DFT results

1. wurtzite gallium(III) nitride, H interstitial next to an As-on-N substitution, charge +1, atom: N with 1 H at 1.03 Å and 3 Ga at 1.97 to 1.98 Å, 1.0 Å from the defect: PBEsol ΔSCF on r²SCAN geometries (remark: such values missed their lab check) core-level N 1s binding-energy shift (relative to the perfect crystal) 0.99 eV
2. α-cristobalite SiO2(101) with 2.4 OSiMe3 and 2.4 OH per nm², N atom (in C2H6N; bonded to 2 C, and to C of the surface) of reacted Sn(NMe2)4 (split into C4H12N2Sn (with no bond to the surface), C2H6N (on Si) and C3H9N (with CH3 from the slab, with no bond to the surface)), coverage 0.61 per nm²: PBEsol ΔSCF on r²SCAN+rVV10 geometries (remark: not checked against measurements; one of several forms of this termination; other products may be lower) core-level N 1s binding-energy shift (relative to N bonded to 2 C and Sn in gaseous Sn(NMe2)4) 1.00 eV
3. SiO2 on Si3N4 (model 2), N atom (bonded to 1 N at 1.55 Å and 3 Si at 1.80 to 1.91 Å; 1.5 Å from the defect's centre; 6.3 Å into the amorphous Si3N4 from the interface) at an N dangling bond (backed by two Si) (charge +1; 5.3 Å into the amorphous Si3N4 from the interface) in a stack: r²SCAN ΔSCF on HSE06 geometries (remark: atoms' shifts narrowly missed their lab check; one small model of the interface) core-level N 1s binding-energy shift (relative to the mean line inside the amorphous Si3N4 without the defect) 2.99 eV
4. beta-silicon nitride, N monovacancy next to a B-on-Si substitution, charge +2, on the N site with 3 Si at 1.73 Å, atom: N with 1 B at 1.47 Å and 2 Si at 1.76 Å, 1.5 Å from the defect: HSE06 ΔSCF on r²SCAN geometries (remark: such values missed their lab check) core-level N 1s binding-energy shift (relative to the same site in the perfect crystal) 1.11 eV, core-level N 1s binding-energy shift (relative to the mean over N's sites in the perfect crystal) 1.21 eV
5. Si4O5N2 on Si(001), N atom (bonded to 3 Si at 1.71 to 1.75 Å; 2.2 Å from the defect's centre; 0.3 Å into the amorphous Si4O5N2 from the interface) at interstitial H (charge -1; 1.9 Å into the Si from the interface) in a stack: HSE06 ΔSCF (remark: atoms' shifts narrowly missed their lab check; one small model of the interface) core-level N 1s binding-energy shift (relative to the mean line inside the amorphous Si4O5N2 without the defect) -1.85 eV
6. bare RuAl(110), N atom (bonded to 2 Ru and Al of the surface) of adsorbed atomic N, coverage 1.00 per nm²: RPBE ΔSCF on r²SCAN+rVV10 geometries (remark: not checked against measurements) core-level N 1s binding-energy shift (relative to N bonded to 3 H in gaseous NH3, after adding the adsorbate-free surface's work function) -3.96 eV
7. 4H-SiC (P63mc), interstitial N next to interstitial O, 4H polytype, charge -1, on the C site with 4 Si at 1.88 to 1.90 Å, atom: N with 1 C at 1.42 Å and 2 Si at 1.68 to 1.74 Å, part of the defect: PBEsol ΔSCF on r²SCAN geometries (remark: such values missed their lab check) core-level N 1s binding-energy shift (relative to N on C's site at charge +1) -2.54 eV
8. bare monoclinic HfO2(-111), N atom (in C6H18HfN3; bonded to 2 C and Hf, and to Hf of the surface; one of 2 alike) of the adsorbed product of the step Hf(NMe2)4 → Hf(NMe2)3* + NMe2*, coverage 0.76 per nm²: r²SCAN ΔSCF on r²SCAN+rVV10 geometries (remark: not checked against measurements; the product may have lower forms) core-level N 1s binding-energy shift (relative to N bonded to 2 C and Hf in gaseous Hf(NMe2)4) 0.31 eV, initial-state part of the N 1s shift (relative to N bonded to 2 C and Hf in gaseous Hf(NMe2)4) 1.30 eV, final-state (screening) part of the N 1s shift (relative to N bonded to 2 C and Hf in gaseous Hf(NMe2)4) -0.99 eV